DFT results

formula & space group & case & theory & surface energy [J/m2] & expt. \\
\hline
CaTiF6 & Fm-3m & (100) surface, ending in F over CaTiF4 & r²SCAN & 0.32 & - \\
WO(SO4)2 & P21/c & (110) surface, ending in 2 O (out of 3 O) over O, O (out of 3 O) and OS & r2SCAN+rVV10 & 0.26 & - \\
orthorhombic ZrNb2C3 & Immm & (103)-oriented surface, outermost layer ZrNb2C3, subsurface ZrNb2C3 & r²SCAN & 1.59 & - \\
tetragonal ordered Ta0.2Nb0.8 & I4/m & (121)-oriented surface, outermost layer TaNb4, subsurface TaNb4 & r²SCAN & 2.29 & - \\
rhombohedral Sc4RuCu2Ga & R-3m & (0001)-oriented surface, outermost layer half a plane of Ga, subsurface Sc & r²SCAN & 1.68 & - \\
Chevrel-phase YMo6S8 & - & (10-11)-oriented surface, outermost layer half a plane of Y, subsurface S & r²SCAN & 0.63 & - \\
hcp cobalt & P6_3/mmc & (0001)-oriented surface, outermost layer Co, subsurface Co & r²SCAN & 2.18 & Co (β (HCP), P63/mmc): mean surface energy 2.1 J/m² \\
ThAu2Si2 & I4/mmm & (101) surface, ending in half a plane of Th over Au & r²SCAN & 1.15 & - \\
Ca5VO6 & C2/m & (10-1) surface, ending in Ca5VO6 over Ca5VO6 & r2SCAN+U & 0.84 & - \\
tetragonal Th2AlH4 & I4/mcm & (101)-oriented surface, outermost layer H, subsurface Th & r²SCAN & 1.15 & - \\
MnP-type PdSn & - & (001)-oriented surface, outermost layer Sn, subsurface Pd & r²SCAN & 1.04 & - \\
tetragonal LaCo2B2 & I4/mmm & (103)-oriented surface, outermost layer Co, subsurface LaB2 & r²SCAN & 1.93 & - \\